DFT results

ScGaZnO4 in R3m, +1.5% biaxial strain in the (0001) plane, other dimensions held
functional: r²SCAN
calculated Eg (direct): 2.877 eV

Ta2VGeSi5 in C2
functional: GGA-PBEsol
remark: without LO-TO splitting
ω_max(Γ): 404 1/cm

YNi2B2C in I4/mmm, +2.4% biaxial strain in the (100) plane
functional: TASK
density of electronic states g(E) within roughly 0.2 eV on either side of the Fermi level: 0.491 states/eV per atom

ordered W0.5Mo0.5O3 in R3m, under uniaxial strain of +1% in the [0001] direction
functional: MS2
calculated Eg (direct): 2.442 eV

L12 TiCo3 in Pm-3m, -3.6% biaxial strain in the (111) plane
functional: LDA
density of electronic states g(E) within roughly 0.2 eV on either side of the Fermi level: 1.238 states/eV per atom
mean magnitude of the group velocity on the Fermi surface: 2.587 10⁵ m/s
max. atomic spin moment ms: 0.000 μB
total energy per atom referenced to zero strain: 56.06 meV/atom
average in-plane stress (tensile positive): -25.27 GPa

γ-TeO2 in P212121, +1.5% shear strain between [010] and [001]
functional: LDA
remark: doubtful: it relaxed to a cell whose proportions differ from the given one's by over 8%
total energy per atom referenced to zero strain: 0.616 meV/atom
shearing stress: 0.883 GPa

TaRu3Al2 in P4/mmm, using the TaRu3In2 cell parameters
functional: r²SCAN+SOC
density of electronic states g(E) within roughly 0.2 eV on either side of the Fermi level: 0.403 states/eV per atom

ordered Ba0.5Ca0.5ZnGe in P-3m1
functional: r²SCAN
remark: without LO-TO splitting
ω_max(Γ): 214 1/cm

hexagonal close-packed Ti, under uniaxial strain of -1% in the [0001] direction
functional: PBEsol+DMFT
calculated electronic band gap: 0.00 eV
measured: unstrained Ti (P63/mmc): band gap 0 eV (a metal, no gap)

Lu2NbPO8 in P-42m
functional: LDA
average high-frequency dielectric constant: 4.491
polarization-averaged long-wavelength refractive index: 2.119
birefringence (ne − no): 0.097

NaAg3Br3I in P4/mmm
functional: SG4
volume: 24.6 Å^3/atom

LiAgSc2Se3Te in P1
functional: GGA-PBEsol
remark: doubtful
hole eff. mass (directional harmonic avg.): 1.839 m_0

Ru2PtNi in Pmmm
functional: r²SCAN
formation energy from the elements: 0.12 eV/atom

Ir5Ru3 in P4/mmm
functional: BEEF-vdW
formation energy from the elements: -0.03 eV/atom

ordered Ba0.25Sr0.5Ca0.25S in P2/m
functional: SG4
average high-frequency dielectric constant: 4.955
polarization-averaged long-wavelength refractive index: 2.226

AuSnBi in F-43m
functional: GGA-PBEsol
volume: 26.5 Å^3/atom

Mo2Cr3Fe in R-3m, under 8 GPa
functional: PET-OMat-S (machine-learned potential)
lowest q = 0 optical phonon frequency ν_opt (minus sign if imaginary): 140.8 1/cm

ordered Mg0.5Hg0.5SiAs1.5P0.5 in P1
functional: HISS
calculated Eg (direct): 2.171 eV
hole eff. mass (directional harmonic avg.): 0.291 m_0

MnF3 in Pm-3m
functional: r²SCAN
lowest q = 0 optical phonon frequency ν_opt (minus sign if imaginary): 195.8 1/cm

SrInSn4 in C2/m
functional: GGA-PBEsol
density of electronic states g(E) within roughly 0.4 eV on either side of the Fermi level: 0.433 states/eV per atom

TiO in P-62m, +3% biaxial strain in the (0001) plane
functional: PET-OMat-S (machine-learned potential)
lowest q = 0 optical phonon frequency ν_opt (minus sign if imaginary): 242.1 1/cm

Nb4Mn in I4/m, +3% biaxial strain parallel to (001)
functional: HSE
remark: without LO-TO splitting
ω_max(Γ): 237 1/cm

ordered CsSn0.5Ge0.5FBr2 in Pm
functional: PET-MAD-S 1.6+D3(BJ) (machine-learned potential)
maximum phonon frequency at Γ (simulation cell): 508.8 1/cm

MnCo3Ga2 in P2/m
functional: GGA-PBEsol
density of electronic states g(E) within roughly 0.4 eV on either side of the Fermi level: 0.651 states/eV per atom
spin polarization ratio near the Fermi energy: 38.91 %
max. atomic spin moment ms: 2.812 μB

ordered IrIn0.5Ga0.5 in P4/mmm
functional: mBEEF
formation energy from the elements: -0.26 eV/atom

La2MnCoSi6 in Amm2
functional: MACE-MPA-0 (machine-learned potential)
volume: 17.3 Å^3/atom

ordered LaAuZn2In0.5Ga0.5 in C222
functional: SevenNet-0 (machine-learned potential)
remark: doubtful: the cell and its end members may not have kept one structure
enthalpy of mixing ΔH_mix from the I-4m2 end members LaAuZn2In and LaAuZn2Ga: 0.324 meV/atom

WRu3Si4 in R3
functional: HSE
K0: 239 GPa

ordered In0.5Al0.5S0.5Te0.5 in Pm, biaxially strained by +1% in the (001) plane, cell otherwise fixed
functional: GGA-PBEsol
lowest q = 0 optical phonon frequency ν_opt (minus sign if imaginary): 39.32 1/cm
average high-frequency dielectric constant: 12.90
polarization-averaged long-wavelength refractive index: 3.592

Ni2InAuSn2 in P-4m2
functional: r²SCAN
remark: without LO-TO splitting
ω_max(Γ): 209 1/cm

AlBiO3 in C2/m, +2% biaxial strain in the (001) plane, other dimensions held
functional: evGW0@r²SCAN
calculated Eg (direct): 4.872 eV

NaBeP in P63/mmc
functional: r²SCAN
lattice constant a: 3.677 Å
unit cell dimension c: 8.715 Å
calculated density: 2.050 g/cm³
average nearest-neighbor distance: 2.429 Å